First-principles data

Formula & System & Method & Remark & Infrared intensity I_⊥ (per cell, field perpendicular to the surface plane) [km/mol] \\
\hline
bare (0001)-oriented Ru & band of the up-and-down vibration of H bonded to three Ru (one mode per cell) at the reacting site after the step SiHMe3 → SiMe3* + H*, 1.0 nm² cell & rev-vdW-DF2 & not checked against measurements; the product may have lower forms & 0.0 \\